DFT results

| Formula | System | Method | Remark | Initial-state contribution to the O 1s binding energy shift from the average over O atoms in the defect-free film [eV] | O 1s BE shift (initial state only, same atom, defective minus pristine) [eV] |
|---|---|---|---|---|---|
| low-density amorphous InGaZnO₄ (5.53 g/cm³) | O atom (bonded to 2 In and 1 Ga; 2.72 Å from the defect) at an O vacancy holding two H (charge +2; as one H on metal and a hydroxyl; the missing O was bonded to 4 In; nearest metals In at 2.3 Å, In at 2.3 Å, In at 2.3 Å, In at 2.6 Å and Ga at 3.6 Å) | r2SCAN meta-GGA | not checked against measurements; a learned potential made the glass; without the cell's charged background, about 0.2 eV higher per unit of positive charge; with the core hole its sign may differ | 0.37 | 0.56 |